Crystal	Space group	System	Method	Result	lab value
Rh3Ti2W	P4/mmm, no. 123	-	vdW-DF3-opt1	density of states within about 0.2 eV of the Fermi energy 0.895 states/eV per atom	-
beta-cristobalite O2Si	I-42d, no. 122	+1.5% shear, axes [110] and [001]	G0W0+BSE	E_B of the lowest-lying direct exciton 1.384 eV; n(589 nm) with excitonic effects 1.501	unstrained O2Si (amorphous): refractive index = 1.46 (infrared); unstrained O2Si (α-quartz, P3121): exciton binding energy = 0.6 eV (single crystal, approximate, absorption edge minus first exciton peak)